crystal  symmetry  observed  method  result
monoclinic Y(OH)2I  P21/m  -  r²SCAN+rVV10 shifted to the HSE06 gap  index of refraction at 589 nm approximately perpendicular to the bc-plane 2.02; index of refraction for b-polarized light (589 nm) 2.12; RI at 589 nm (9° from the c axis) 2.14
orthorhombic Rb2Ag2HfSe4  C222  -  r²SCAN+rVV10 shifted to the HSE06 gap  a-axis refractive index at 589 nm 2.42; index of refraction for b-polarized light (589 nm) 2.40; n_c(589 nm) 2.41
rhombohedral LiBiTi2O6  R3  -  r²SCAN shifted to the HSE06 gap  n_o(589 nm) 2.51; n_c(589 nm) 2.35
monoclinic Tl5PaS5  C2/m  -  r²SCAN+rVV10 shifted to the HSE06 gap  refractive index at 589 nm in a direction 24° from the a axis 3.15; index of refraction for b-polarized light (589 nm) 3.36; RI at 589 nm (49° from the c axis) 3.41
triclinic TlAuH2F8  P-1  -  r²SCAN+rVV10 shifted to the HSE06 gap  RI at 589 nm (vibration direction 56° from b) 1.63; RI at 589 nm (35° from the c axis) 1.74; refractive index at 589 nm in a direction 33° from the a axis 1.90
Tl3Pr2PmS6  C2/m  -  r²SCAN+rVV10 shifted to the HSE06 gap  a-axis refractive index at 589 nm 2.76; index of refraction for b-polarized light (589 nm) 2.76; index of refraction at 589 nm for light polarized perpendicular to the ab-plane 2.79
RbTeS3  P-1  -  r²SCAN+rVV10 shifted to the HSE06 gap  RI at 589 nm (vibration direction 22° from b) 2.30; refractive index at 589 nm in a direction 23° from the a axis 2.92; RI at 589 nm (45° from the c axis) 3.15
trigonal ZnIrTeO6  P-31c  -  r²SCAN shifted to the HSE06 gap  n_o(589 nm) 1.48; n_c(589 nm) 1.88
monoclinic RbMgScSe3  P21/m  -  r²SCAN+rVV10 shifted to the HSE06 gap  refractive index at 589 nm in a direction 35° from the a axis 2.25; RI at 589 nm (55° from the c axis) 2.44; index of refraction for b-polarized light (589 nm) 2.45
trigonal NaLiReF6  P-31c  -  r²SCAN shifted to the HSE06 gap  n_o(589 nm) 1.52; n_c(589 nm) 1.49
monoclinic C12H11ClN2O8  C2/c  -  r²SCAN+rVV10 shifted to the HSE06 gap  refractive index at 589 nm normal to the bc plane 1.51; index of refraction for b-polarized light (589 nm) 1.81; n_c(589 nm) 1.84
hexagonal Sb5O7I  P-62c  Sb5O7I (2MC (alpha), P21/c): refractive index = 2.25 (n1, first main vibration direction in the a-c plane)  r²SCAN+rVV10 shifted to the HSE06 gap  n_o(589 nm) 2.31; n_c(589 nm) 2.30